First-principles data

## SiCH3/Ru(0001)
rev-vdW-DF2 results
sum of net atomic Bader charges over the adsorbate: 0.54 e
ΔΦ (after minus before adsorption) at one adsorbate per 1.02 nm²: -0.49 eV
highest harmonic wavenumber of the adsorbate: 3030 cm-1

## SiClOH adsorbed on Ru/Si-terminated CsCl-type RuSi(110)
rev-vdW-DF2 results
sum of net atomic Bader charges over the adsorbate: 0.19 e
ΔΦ (after minus before adsorption) at one adsorbate per 0.97 nm²: -0.16 eV
highest harmonic wavenumber of the adsorbate: 3699 cm-1